Calculated properties

Formula & Symmetry & System & Method & Remark & Result \\
\hline
Fe2Mn & Immm & - & GGA-PBEsol & not the ground state; doubtful & net magnetic moment μ 0.58 μB per atom \\
Fe6C3N2 & R-3m, #166 & under 6 GPa pressure & GGA-PBEsol & - & atomic volume 8.7 Å^3/atom \\
Pd6AuCu2Sn3 & Pmmm & -2.25% biaxial strain in the (010) plane & GGA-PBEsol & - & atomic volume 15.3 Å^3/atom \\
Ca4Au3Sb & I4/mmm, #139 & - & HSE & - & atomic volume 25.3 Å^3/atom \\